When tetragonal NiSi3Th [I4mm] is calculated with r²SCAN, the net magnetic moment μ is 0.0 μ_B/atom. When LaRu2SiN [Cmcm] is calculated with PBEsol, the net magnetic moment μ is 0.0 μ_B/atom. When CdW2S7 [C2] is calculated with r²SCAN+rVV10, the net magnetic moment μ is 0.0 μ_B/atom. When chromatite (CaCrO4) is calculated with r²SCAN+rVV10, the net magnetic moment μ is 0.0 μ_B/atom. When tetragonal GeLi2MgO4 [P4_122] is calculated with r²SCAN, the net magnetic moment μ is 0.0 μ_B/atom. When orthorhombic AlLi5O4 [Pmmn] is calculated with r²SCAN, the net magnetic moment μ is 0.0 μ_B/atom. When tetragonal FLi3O4S [P4/nmm] is calculated with r²SCAN, the net magnetic moment μ is 0.0 μ_B/atom. When monoclinic MoO8V2 [Pc] is calculated with r²SCAN+rVV10, the net magnetic moment μ is 0.0 μ_B/atom. We ran r²SCAN+rVV10 on monoclinic As4CuIr [P2/m] and found that its net magnetic moment μ is 0.0 μ_B/atom. We ran r²SCAN+rVV10 on hexagonal AuScSe2 [P6_3/mmc] and found that its net magnetic moment μ is 0.0 μ_B/atom. We ran r²SCAN+rVV10 on β-NaFeO2-type GaLiS2 and found that its net magnetic moment μ is 0.0 μ_B/atom. We ran r²SCAN on tetragonal OsSi3Th [I4mm] and found that its net magnetic moment μ is 0.0 μ_B/atom. We ran r²SCAN+D4 on tetragonal BrO2SbZn [P4mm] and found that its net magnetic moment μ is 0.0 μ_B/atom. When orthorhombic Au2Pb is calculated with r²SCAN, the net magnetic moment μ is 0.0 μ_B/atom. When orthorhombic AlCGd2Ni2 [Immm] is calculated with r²SCAN, the net magnetic moment μ is 2.6 μ_B/atom. When LaF3 [P63/mmc] is calculated with r²SCAN, the net magnetic moment μ is 0.0 μ_B/atom. We ran r²SCAN on orthorhombic La3Ru [Pnma] and found that its net magnetic moment μ is 0.0 μ_B/atom. When trigonal Cu2NbP2 [P-3m1] is calculated with LDA, the net magnetic moment μ is 0.0 μ_B/atom. When triclinic P4RuSi4 [P1] is calculated with r²SCAN+rVV10, the net magnetic moment μ is 0.0 μ_B/atom. When tetragonal HfLiPdSr [P4/nmm] is calculated with r²SCAN, the net magnetic moment μ is 0.0 μ_B/atom. We ran PBE on B2 RhY and found that its net magnetic moment μ is 0.0 μ_B/atom. We ran PBEsol on hexagonal Sn5Ti6 [P6_3/mmc] and found that its net magnetic moment μ is 0.0 μ_B/atom. When monoclinic Ca2MgS3 [P2/m] is calculated with r²SCAN, the net magnetic moment μ is 0.0 μ_B/atom. When cubic Li3Pb5Pd8 [Pm-3m] is calculated with r²SCAN+rVV10, the net magnetic moment μ is 0.0 μ_B/atom. We ran r²SCAN on NaTh3As4 [R-3m] and found that its net magnetic moment μ is 0.0 μ_B/atom. When rhombohedral K2Pd3Sb [R-3m] is calculated with r²SCAN, the net magnetic moment μ is 0.0 μ_B/atom. We ran r²SCAN on orthorhombic BiO4P [Pbcn] and found that its net magnetic moment μ is 0.0 μ_B/atom. We ran HSE06+D3 on tetragonal BeGa2Se4 [P-42m] and found that its net magnetic moment μ is 0.0 μ_B/atom. When cubic F6Na3Sc [Fm-3m] is calculated with r²SCAN, the net magnetic moment μ is 0.0 μ_B/atom. When Mo5Sn [P4/nmm] is calculated with r²SCAN, the net magnetic moment μ is 0.0 μ_B/atom. We ran PBEsol on hexagonal MgN7Si4Y [P6_3] and found that its net magnetic moment μ is 0.0 μ_B/atom. We ran r²SCAN+U on tetragonal CoO2Rb [I-42d] and found that its net magnetic moment μ is 0.0 μ_B/atom.